DFT results

WSnS5 [I4mm, no. 107] / TPSS / calculated VBM–CBM gap: 0.00 eV
PbSc2S4 [Pnma, no. 62] / GGA-PBEsol / conduction-band effective mass: 0.65 mₑ
Ta2MgLi2O7 [I4/mmm, no. 139] / GGA-PBEsol / ΔEf: -2.61 eV atom⁻¹
PbSi3C4 [R3m, no. 160] / GFN1-xTB (tight binding) / cell volume per atom: 13.6 Å^3/atom
Pt4S3Se5 [P3m1, no. 156] / GGA-PBEsol / D(E) averaged from about 0.4 eV below to about 0.4 eV above EF: 0.227 states/eV per atom
TiWO5 [Cc], +2.4% biaxial strain in the (100) plane, other dimensions held / GGA-PBE (remark: doubtful) / conduction-band effective mass: 1.38 mₑ
CdZn6O7 [Imm2], +1.6% biaxial strain in the (010) plane / GGA-PBEsol (remark: doubtful: the gap is so narrow that the bands may be inverted) / hole effective mass mh* harmonically averaged over directions: 0.199 mₑ
Zn2SeTe [Cm, no. 8] / optB88-vdW / calculated VBM–CBM gap: 0.74 eV; vs experiment: ZnSe0.5Te0.5 (alloy, F-43m): band gap = 2.3 eV
Sn6C5Ge [P3m1, no. 156] / AM05 (remark: doubtful) / D(E) averaged from about 0.4 eV below to about 0.4 eV above EF: 0.190 states/eV per atom
Ni2CoRuSi8 [P4mm, no. 99] / PET-OMat-S (machine-learned potential) / cell volume per atom: 13.6 Å^3/atom
Au2BC2 [I4/mmm] / GGA-PBE / density: 9.782 g/cm^3 / average nearest-neighbor distance ⟨dNN⟩: 1.775 Å / unit-cell parameter a: 3.123 Å / lattice constant c: 14.92 Å / mean distance between the gold site and the 5 closest atoms: 2.359 Å
Al3Zr2C4 [P63/mmc, no. 194] / GGA-PBEsol / D(E) averaged from about 0.4 eV below to about 0.4 eV above EF: 0.112 states/eV per atom
SrCaHfTaO6 [I-4] / GGA-PBE (remark: doubtful: it includes the strain energy of another functional's geometry) / ΔEf: -3.12 eV atom⁻¹
AlNiMn [P63/mmc, no. 194], -1% uniaxial strain along [1-100] / DFT-LDA / magnetic moment: 1.04 μ_B/atom
AlLuO3 [R32, no. 155] / r2SCAN meta-GGA / calculated minimum direct band gap: 5.472 eV
InNa3F6 [P21/c, no. 14] / GGA-PBE / cell volume per atom: 14.4 Å^3/atom
HfN [Fm-3m, no. 225], on the lattice of TiN / BLYP (remark: without LO-TO splitting) / highest optical phonon frequency at Γ: 646 1/cm
Mg2SSe [R3m, no. 160] / PBE0@PBE / calculated VBM–CBM gap: 4.37 eV
In3PAsSb [Cm, no. 8], +1.2% biaxial strain in the (100) plane / GGA-PBEsol / unit-cell parameter a: 14.35 Å / b-axis lattice constant: 4.395 Å / lattice constant c: 6.215 Å / density: 5.377 g/cm^3 / average nearest-neighbor distance ⟨dNN⟩: 2.617 Å / distance from antimony to the closest atom in its first coordination shell: 2.789 Å
LiCuB2C2 [Imm2], +1.6% uniaxial strain along [001], other dimensions held / GGA-PBEsol / average nearest-neighbor distance ⟨dNN⟩: 1.758 Å / distance from boron to the closest atom in its first coordination shell: 1.591 Å / largest B–ligand distance in the first coordination shell: 1.622 Å
Ge5Si3 [P3m1], +1.2% uniaxial strain along [1-100] / GFN1-xTB (tight binding) (remark: without LO-TO splitting) / highest optical phonon frequency at Γ: 425 1/cm
MoTiN2 [P3m1, no. 156] / PET-OMat-S (machine-learned potential) / cell volume per atom: 12.1 Å^3/atom
hcp Cu [P63/mmc], +3% biaxial strain in the (11-20) plane, other dimensions held / GFN1-xTB (tight binding) / lowest optical phonon frequency at Γ (imaginary shown as negative): 50.54 1/cm
hexagonal LiKSO4 / AM05 / calculated VBM–CBM gap: 5.44 eV